According to GGA-PBE, Zr6TiGeO16 [C2] ((001)-plane biaxial strain: -1.2%) has a theoretical electronic band gap of 3.52 eV.
According to PBEsol0, CdMnTe2 [Cm] ((001)-plane biaxial strain: +0.75%) has a highest spin moment of any atom of 4.430 μ_B.
At the SCAN level, ordered Hg0.5Zn0.5S [Cm] shows a m_e* of 0.10 m₀.
According to WC, MoCuCo2 [P4/mmm] (remark: doubtful: it includes the strain energy of another functional's geometry) has a ΔE_f of 0.18 eV per atom.
According to SCAN, Al2NP [P3m1] has a volume per atom of 14.9 Å3/atom.
At the GGA-PBEsol level, AlCu [P-6m2] (remark: without LO-TO splitting) shows a highest-frequency Γ mode without LO–TO splitting of 335 cm-1.
At the PET-OMAD-S (machine-learned potential) level, ScRuP [P-62m] ((0001)-plane biaxial strain: +1%) shows an energy difference ΔE with respect to the unstrained lattice of 2.974 meV atom⁻¹ and a mean in-plane stress σ_∥ (positive = tensile) of 3.187 GPa.
According to GGA-PBE, SnWO5 [I4mm] has a m_e* of 1.04 m₀.
According to HSE, Sr2ZrRuO6 [P4/mmm] (initial structure: P4/mmm) has a highest spin moment of any atom of 1.256 μ_B.
According to MACE-MPA-0 (machine-learned potential), YTi2CoH6 [Amm2] has a bulk modulus B_0 of 111 GPa.
At the rev-vdW-DF2 level, PbSnCTe [R3m] (+2% axial strain in the [11-20] direction) shows an a of 3.502 angstrom, a lattice constant c of 28.10 angstrom, a ρ_calc of 7.646 g/cm³, a mean nearest-neighbour distance of 2.398 angstrom, a shortest center-to-vertex distance in the Pb coordination polyhedron of 2.409 angstrom and a first-shell Pb bond distance (max.) of 2.409 angstrom.
According to SCAN, SiGa [F-43m] has a mean density of states in a window of roughly ±0.2 eV centred on E_F of 0.562 states/eV per atom and an avg. Fermi velocity v_F of 7.950 10⁵ m/s.